Task: estimate the r2SCAN result for SrAgMgF6 (P42nm).
Answer: volumetric mass density 4.19 g cm⁻³